DFT results

Crystal	Symmetry	Case	Theory	Result
KLa4Ti12Bi18	Cmmm	-	r2SCAN+rVV10	formation energy -0.5 eV/atom
phenakite-type beryllium phosphorus nitride	-	Si_P	r2SCAN+rVV10, against HSE06's band edges	dopant acceptor level above the valence-band top 1.00 eV; defect's deepest level, from the nearer band edge 1.00 eV